Simulation summary

We ran optB88-vdW//rev-vdW-DF2 on N2H4 adsorbed on Mo(110) with a precoverage of 4.5 N(CH3)2 nm⁻² (in-plane cell area 1.12 nm²) (remark: the same calculation in rev-vdW-DF2 missed its lab check on clean surfaces; the layer rearranges into a higher form than its reference, and a lower one may exist) and found that its adsorption energy (negative if bound) is -0.81 eV and its change in adsorption energy from the clean surface (positive if weaker) is 0.90 eV.
When BF3 adsorbed on bare InP(110) (coverage 0.68 per nm², intact) is calculated with r²SCAN+rVV10 (remark: this method missed its lab check), the adsorption energy (negative if bound) is -0.85 eV.
We ran optB88-vdW//rev-vdW-DF2 on Cl adatom on Ru(0001) precovered with 15.7 Zn atoms per nm² (in-plane cell area 1.02 nm²) (remark: the same calculation in rev-vdW-DF2 missed its lab check on clean surfaces) and found that its adsorption energy (negative if bound) is -3.24 eV and its change in adsorption energy from the clean surface (positive if weaker) is 0.69 eV.
We ran optB88-vdW//rev-vdW-DF2 on WCl6 adsorbed on the I-precovered (4.8 nm⁻²), Si-terminated (112) surface of tetragonal WSi2 (in-plane cell area 1.24 nm²) (remark: the same calculation in rev-vdW-DF2 missed its lab check on clean surfaces; the layer rearranges into a higher form than its reference, and a lower one may exist) and found that its adsorption energy (negative if bound) is -0.63 eV.
When NbF5 adsorbed on Si-terminated NbSi2(10-12) precovered with 16.9 Nb per nm² (in-plane cell area 1.53 nm²) is calculated with RPBE//rev-vdW-DF2 (remark: the same calculation in rev-vdW-DF2 missed its lab check on clean surfaces; the surface itself rearranges; an adsorbed state may be short-lived; it may split as it lands; the layer has a lower arrangement that the search missed; the layer is metastable), the adsorption energy (negative if bound) is -3.73 eV.
We ran RPBE//rev-vdW-DF2 on Si3H8 adsorbed on a PtSi(011) slab (axes b < a < c), Si-terminated and precovered with 15.8 Si per nm² (in-plane cell area 1.58 nm²) (remark: the same calculation in rev-vdW-DF2 missed its lab check on clean surfaces; the search may have missed a lower arrangement of the layer) and found that its adsorption energy (negative if bound) is 0.32 eV and its change in adsorption energy from the clean surface (positive if weaker) is 0.02 eV.
When HBr adsorbed on Ge(110)-(1×1)-H with monolayer H termination of the top Ge atoms (associative (non-dissociative) adsorption at 0.74 nm⁻²) is calculated with r²SCAN+rVV10 (remark: not checked against measurements), the adsorption energy (negative if bound) is -0.16 eV.
When Cu(Me-amd) adsorbed on Al-terminated θ-CuAl2(001) precovered with 6.8 CH3 per nm² (1.46 nm² cell, Me-amd: N,N'-dimethylacetamidinate) is calculated with r²SCAN+rVV10//rev-vdW-DF2 (remark: the same calculation in rev-vdW-DF2 missed its lab check on clean surfaces; the surface itself rearranges; the layer rearranges into a higher form than its reference, and a lower one may exist), the adsorption energy (negative if bound) is -4.30 eV.
We ran optB88-vdW//rev-vdW-DF2 on Al(N(CH3)2)2(iPr-amd) adsorbed on Al-terminated NiAl(100) (iPr-amd: N,N'-diisopropylacetamidinate) (remark: the same calculation in rev-vdW-DF2 missed its lab check) and found that its adsorption energy (negative if bound) is -3.15 eV and its formation energy (against Al(s), CH4(g), NH3(g) and H2(g)) is 5.18 eV.
We ran optB88-vdW//rev-vdW-DF2 on RuF5 adsorbed on Ru/Si-terminated CsCl-type RuSi(110) precovered with 3.1 N(CH3)2 per nm² (in-plane cell area 0.97 nm²) (remark: the same calculation in rev-vdW-DF2 missed its lab check on clean surfaces; an adsorbed state may be short-lived) and found that its adsorption energy (negative if bound) is -4.76 eV.
When C2H2 adsorbed on Al/Cu-terminated η2-CuAl(001) (axes b < c < a) is calculated with rev-vdW-DF2 (remark: this method missed its lab check), the adsorption energy (negative if bound) is -2.06 eV and the formation energy (against CH4(g) and H2(g)) is 2.45 eV.
We ran ωB97M-V//r²SCAN+rVV10 on hexafluorobutadiene adsorbed on amorphous HfO2 with 6.7 F per nm² (associative (non-dissociative) adsorption at 0.84 nm⁻²) (remark: not checked against measurements; one small patch, and a learned potential made the glass; the surface is metastable, as it has a lower form) and found that its adsorption energy (negative if bound) is -0.95 eV.
We ran r²SCAN+rVV10 on CF2 adsorbed on (2×2)-reconstructed GaAs(100) ending in As-S pairs (associative (non-dissociative) adsorption at 0.78 nm⁻²) (remark: not checked against measurements; at best metastable, as a reacted form is lower in r2SCAN+rVV10; a bond of the surface opens) and found that its adsorption energy (negative if bound) is -1.68 eV.
When Ni(Me-amd)2 adsorbed on Ni/Si-terminated NiSi(010) (axes b < a < c) (Me-amd: N,N'-dimethylacetamidinate) is calculated with rev-vdW-DF2 (remark: this method missed its lab check; the surface itself rearranges; some starts fell apart, so it may be short-lived), the adsorption energy (negative if bound) is -4.97 eV and the formation energy (against Ni(s), CH4(g), NH3(g) and H2(g)) is 5.47 eV.
We ran r²SCAN+rVV10//rev-vdW-DF2 on Ru(chd)(CO)3 adsorbed on Al-terminated RuAl(100) precovered with 1.2 chd per nm² (1.61 nm² cell, chd: 1,3-cyclohexadiene) (remark: the same calculation in rev-vdW-DF2 missed its lab check on clean surfaces) and found that its adsorption energy (negative if bound) is -1.33 eV and its change in adsorption energy from the clean surface (positive if weaker) is -0.16 eV.
When OH/GaSb(110), clean surface (associative (non-dissociative) adsorption at 0.63 nm⁻²) is calculated with rev-vdW-DF2//r²SCAN+rVV10 (remark: the same calculation in r2SCAN+rVV10 missed its lab check), the adsorption energy (negative if bound) is -2.88 eV.
When CH3 adsorbed on the O-precovered (12.1 nm⁻²), Si-terminated (112) surface of tetragonal MoSi2 (in-plane cell area 1.24 nm²) is calculated with optB88-vdW//rev-vdW-DF2 (remark: the same calculation in rev-vdW-DF2 missed its lab check on clean surfaces; the surface itself rearranges; the layer rearranges into a higher form than its reference, and a lower one may exist; the layer has a lower arrangement that the search missed; may include a further rebuilding of the surface), the adsorption energy (negative if bound) is -3.29 eV and the change in adsorption energy from the clean surface (positive if weaker) is -0.47 eV.
We ran rev-vdW-DF2//r²SCAN+rVV10 on RuCp2 adsorbed on GaN(0001), with three Cl for every four top Ga atoms (associative (non-dissociative) adsorption at 0.95 nm⁻²) (remark: not checked against measurements; the gap nearly closes, so it's sensitive to the cell and method; the slab has an unscreened polarization field) and found that its adsorption energy (negative if bound) is -0.42 eV.
We ran RPBE on OH adsorbed on bare TiC(100) (coverage 0.82 per nm², intact) (remark: the same calculation in r2SCAN+rVV10 missed its lab check; at best metastable, as a reacted form is lower in r2SCAN+rVV10) and found that its adsorption energy (negative if bound) is -2.39 eV.
We ran rev-vdW-DF2 on SiF4 adsorbed on Si/Ti-terminated C54-TiSi2(131) (axes a < b < c) (remark: this method missed its lab check) and found that its adsorption energy (negative if bound) is -0.52 eV and its formation energy (against HF(g), SiH4(g) and H2(g)) is -5.67 eV.
We ran r²SCAN+rVV10 on the NO adsorption complex on clean Pd(111) (associative (non-dissociative) adsorption at 0.95 nm⁻²) (remark: this method missed its lab check) and found that its adsorption energy (negative if bound) is -2.55 eV.